Computed values

r²SCAN+rVV10 predicts that tetragonal Mg4K3Cs2F13 (I4/mmm) has a ΔHf of -3.5 eV atom⁻¹.
HSE gives Y3BiO7 (Cmcm) a ΔHf of -2.8 eV atom⁻¹.
r²SCAN+rVV10 predicts that orthorhombic B2AsP (Pca21) has a ΔHf of -0.3 eV atom⁻¹.
r²SCAN+rVV10 gives Sc3AsS3 (Pm-3m) a ΔHf of -1.9 eV atom⁻¹.
r²SCAN+rVV10 predicts that monoclinic Bi2Li2RbSbSe3S3 (C2/m) has a ΔHf of -0.8 eV atom⁻¹.
HSE06+D3 gives famatinite-type GaIn3As4 a ΔHf of -0.3 eV atom⁻¹.
r²SCAN gives monoclinic Bi2Gd3CaNaTe2O13 (C2/m) a ΔHf of -2.3 eV atom⁻¹.
r²SCAN gives orthorhombic Lu2BaS4 (Pnma) a ΔHf of -2.4 eV atom⁻¹.
r²SCAN predicts that orthorhombic TcRe3C2 (Pmn21) has a ΔHf of -0.1 eV atom⁻¹.
r²SCAN gives D019 PtCo3 a ΔHf of -0.1 eV atom⁻¹.
r²SCAN gives Ta10NbPd (P4/mmm) a ΔHf of -0.1 eV atom⁻¹.
r²SCAN gives trigonal Cr2MgN3 (P-3m1) a ΔHf of -0.9 eV atom⁻¹.
r²SCAN gives tetragonal Ba7CaO16 (I4/mmm) a ΔHf of -2.1 eV atom⁻¹.
r²SCAN gives rhombohedral YSe (R3m) a ΔHf of -2.0 eV atom⁻¹.
r²SCAN predicts that triclinic MgCu5Ba6Li5Ge4Si2S24 (P1) has a ΔHf of -1.3 eV atom⁻¹.
r²SCAN gives orthorhombic InNa5O4 (Pmmn) a ΔHf of -1.6 eV atom⁻¹.